Calculated properties

Calculations on tetragonal Rh1 V2 W1 (No. 123) with HSE06 yield a theoretical band gap of 0.00 eV.
Calculations on orthorhombic B6 Ca1 Cr1 V1 (No. 44) with OFR2 yield an average DOS within approximately ±0.4 eV of the Fermi level of 0.383 states/eV per atom and a mixing energy relative to CaCr2B6 and CaV2B6 in the Immm structure of 2.877 meV/atom.
With SCAN+rVV10, we obtain for substitutional rhodium on the cobalt site (Rh_Co) in a sheet of Al1 Cl6 Co1 (1/4 substitution) an electron affinity (EA) of 5.43 eV.
Calculations on monoclinic Cu2 Se3 Si1 Te1 Zn1 (No. 8) with PBEsol yield an average volume per atom of 22.0 Å3/atom.
Calculations on substitutional cadmium on the tantalum site (Cd_Ta) (site 1 of 2) in 4Hc-tantalum diselenide (No. 186) (1/12 substitution) with HSE06+D3(BJ) (remark: doubtful: it includes the strain energy of another functional's geometry) yield a substitution energy E_sub of 3.39 eV.
With rVV10, we obtain for a free-standing 2D crystal of triclinic I2 Pd1 Se6 (No. 2) (3 layers thick) an energy of cleavage of 0.49 J/m^2.
With r2SCAN, we obtain for substitutional thallium on the potassium site (Tl_K) in perovskite potassium nickel trifluoride (No. 221) (1/6 substitution) (remark: doubtful: two programs disagree under PBEsol) a theoretical largest energy gap near the Fermi level of 3.047 eV and a theoretical occupied-unoccupied gap of 3.047 eV. Measurements on undoped KNiF3 (cubic perovskite, Pm-3m) find a band gap of 6.2 eV (approximate value).
Calculations on the monoclinic Ag2 Br4 Pb1(110) surface (No. 12) (t_film = 4.2 Å) with HSE06 yield a theoretical band gap of 2.59 eV.
With HSE06, we obtain for AlB2P2Sb (P3m1) a length of lattice vector a of 6.219 Å, a unit-cell parameter b of 3.590 Å, a c-axis length of 8.952 Å, a density of 3.860 g/cm³, an average nearest-neighbour interatomic distance of 2.123 Å and an average P nearest-neighbor distance of 2.060 Å.
With HSE06, we obtain for a neutral selenium vacancy defect (Va_Se) (next to 1 Hf and 2 Ti) in a sheet of Hf1 Se6 Ti1 V1 (supercell of 27 atoms) (remark: doubtful: the average over energy may be far from the value at the Fermi level itself, and can even change the other way) an average DOS within approximately ±0.4 eV of the Fermi level of 0.085 states/eV per atom.
Calculations on orthorhombic Ni5 Ta2 (No. 72) with PBEsol yield an E_form of -0.29 eV atom⁻¹.
With revPBE0, we obtain for a neutral cesium vacancy defect (Vac_Cs) (11-fold site) in orthorhombic Cs2 Sb1 (No. 62) (supercell of 48 atoms) (remark: doubtful: the result may have an error that comes from the set-up or the analysis) a maximum atom-resolved spin moment of 0.205 μB.
Calculations on monoclinic Rh1 S4 Ti2 (No. 12) with PBEsol yield an average volume per atom of 15.8 Å3/atom.
With PBEsol, we obtain for substitutional arsenic on the sulfur site (As_S) in orthorhombic Cs2 S2 Se1 (No. 36) (1/12 substitution) a net spin magnetisation per cell of 1 μB and a maximum atom-resolved spin moment of 0.260 μB.
With r2SCAN, we obtain for the (11-20) surface of AgCu3 (R-3m) (4.0 Å film) an average nearest-neighbour interatomic distance of 2.461 Å, a height difference between the highest and lowest nuclei in the film of 2.976 Å and a min. internuclear distance of 2.328 Å.
Calculations on As substituting for N (site 2 of 2) in Ta2N (P-31m) (1 in 9) with SG4 yield an average DOS within approximately ±0.4 eV of the Fermi level of 0.397 states/eV per atom.
With PBEsol, we obtain for substitutional oxygen on the fluorine site (O_F) (6-fold site) in tetragonal F7 Ni1 Rb3 (No. 127) (1/28 substitution) (remark: doubtful: two programs disagree under PBEsol) a maximum atom-resolved spin moment of 1.237 μB.
Calculations on a neutral gold antisite on the rhodium site (Au_Rh) (site 1 of 2) in tetragonal Au1 Rh3 Y4 (No. 123) (supercell of 32 atoms) with PBEsol yield an average DOS within approximately ±0.4 eV of the Fermi level of 0.567 states/eV per atom.
Calculations on tetragonal C5 Ta4 (No. 87) with r2SCAN yield a length of lattice vector a of 7.053 Å, a c-axis length of 4.375 Å, a density of 11.96 g/cm³, an average nearest-neighbour interatomic distance of 2.154 Å and an average distance from Ta to its 6 nearest neighbors of 2.205 Å.
Calculations on a (100)-cut slab of Al2 Ca1 Te4 (thickness ≈ 12 Å, indices referred to the ordered cell, Se substituted for the outermost Te) with HSE06 yield a theoretical band gap of 2.61 eV.
With r2SCAN, we obtain for a neutral gallium vacancy defect (Vac_Ga) in hexagonal Ga1 Mg1 Sc1 (No. 194) (supercell of 36 atoms) an average outward displacement of the defect's nearest neighbors of -0.032 Å and a maximum host-atom displacement Δr_max of 0.237 Å.
With HSE06, we obtain for tetragonal Fe1 Mn2 Ni2 Pt1 (No. 99) (remark: doubtful: the run may have ended in a false, metastable or unconverged electronic or spin state) a total magnetic moment per atom of 2.30 Bohr magnetons per atom.
With OFR2, we obtain for Ti substituting for Ge in Hf3Ge2 (P4/mbm) (1 in 12) an average DOS within approximately ±0.4 eV of the Fermi level of 0.660 states/eV per atom.
With PBEsol, we obtain for trigonal Np2 Rh9 Ta1 (No. 164) a density of 14.54 g/cm³, an average nearest-neighbour interatomic distance of 2.753 Å, a length of lattice vector a of 5.536 Å, a c-axis length of 6.805 Å, an average distance from Np to its 12 nearest neighbors of 2.778 Å and an average distance from Ta to its 12 nearest neighbors of 2.759 Å.
Calculations on a neutral lead vacancy defect (Vac_Pb) in monoclinic O6 Pb1 Sr2 Ti1 (No. 14) (supercell of 40 atoms) with PBEsol yield a net spin magnetisation per cell of 4 μB and a maximum atom-resolved spin moment of 0.626 μB.
Calculations on the hexagonal Ba1 Ga1 Zn1(11-20) surface (No. 194) (t_film = 4.4 Å) with PBEsol yield a γ_surf of 0.73 J/m^2.
Calculations on the trigonal In2 Mg1 Rh3(10-10) surface (No. 164) (t_film = 15.5 Å) with r²SCAN+D3(BJ)-ATM yield an average DOS within approximately ±0.2 eV of the Fermi level of 0.378 states/eV per atom.
With MS1, we obtain for rhombohedral C5 Hf2 Nb2 W1 (No. 160) an average DOS within approximately ±0.4 eV of the Fermi level of 0.273 states/eV per atom.
With r2SCAN, we obtain for cubic Ag4 La1 Sn1 (No. 216) an average DOS within approximately ±0.4 eV of the Fermi level of 0.511 states/eV per atom.
With HSE06, we obtain for the monoclinic Al1 As3 Ga2(100) surface (No. 5) (t_film = 18.0 Å) an average nearest-neighbour interatomic distance of 2.448 Å, a height difference between the highest and lowest nuclei in the film of 16.54 Å and a min. internuclear distance of 2.421 Å.
With PBEsol, we obtain for substitutional titanium on the tantalum site (Ti_Ta) (site 1 of 2) in rhombohedral C7 Cr3 Ta4 (No. 146) (1/8 substitution) (remark: doubtful: two programs disagree under PBEsol) an average DOS within approximately ±0.4 eV of the Fermi level of 0.464 states/eV per atom and a net spin magnetisation per cell of 3.454 μB.
Calculations on the orthorhombic Se1 Te1(010) surface (No. 19) (t_film = 6.6 Å) with r2SCAN (remark: doubtful: it includes the strain energy of another functional's geometry) yield a γ_surf of 0.02 J/m^2.